- Cu2GaAlO4 [P-3m1]: MACE-MPA-0 (machine-learned potential) shear modulus (Hill average) 64.23 GPa, Young's modulus (Hill average) 168.8 GPa, elastic constant C11 232.9 GPa, elastic constant C12 79.46 GPa, elastic constant C13 86.83 GPa, elastic constant C33 445.0 GPa
- ScGe2TaO6 [Amm2, no. 38]: DFT-r2SCAN hole mass (harmonic mean over directions) 0.848 m_e
- Y2ScGaN4 [R3m]: PET-OMat-S+D3(BJ) (machine-learned potential) bulk modulus 177 GPa
- B4P2AsSb [Cm, no. 8]: GFN1-xTB (tight binding) bulk modulus 149 GPa
- Ta3CN2 [Amm2, no. 38]: DFT-PBEsol density of states within about 0.4 eV of the Fermi level 0.229 states/eV per atom
- wurtzite gallium nitride: GW (G0W0 from PBE) computed smallest direct gap 3.126 eV; vs observed: band gap 3.5 eV (wurtzite, 300 K)
- Li2TaNbO6 [R3, no. 146], +1% biaxial strain in the (0001) plane: SevenNet-l3i5 (machine-learned potential) volume 11.2 Å³/atom
- Ta2MoCd [Fm-3m, no. 225]: PET-MAD-S 1.6 (machine-learned potential) (remark: without LO-TO splitting) top optical phonon 192 cm-1
- MgZnO2 [P-3m1, no. 164]: MACE-MPA-0 (machine-learned potential) volume 9.9 Å³/atom
- Cs2TaNbO6 [Pmm2, no. 25]: HSE06@PBE computed band gap 3.80 eV
- Ag3In3SnSb [Pm, no. 6], +2.4% biaxial strain in the (010) plane: DFT-PBE (remark: doubtful) density of states within about 0.2 eV of the Fermi level 0.382 states/eV per atom, energy relative to the unstrained cell 2.936 meV/atom
- CoPdSi2 [P21, no. 4], +2% biaxial strain in the (001) plane: DFT-PBEsol volume 12.4 Å³/atom
- Al3B4N7 [Cm], at 2 GPa: GLLB-SC computed band gap 5.37 eV
- InScO3 [R3c, no. 161]: DFT (LDA) lowest optical phonon at the zone centre (negative if imaginary) 144.5 cm⁻¹
- CdSnO2 [P4/nmm, no. 129]: rVV10 mean electron mass 0.56 m_e
- Mo4Se7S, 2D form, +2% biaxial strain in its plane: CHGNet 0.3.0 (machine-learned potential) energy relative to the unstrained cell 9.485 meV/atom, mean in-plane stress, positive in tension 2.293 N/m